Computed values

Task: estimate the r2SCAN+U+rVV10 result for Cr3O8 (C2/m).
Answer: net magnetization 0.00 μB per atom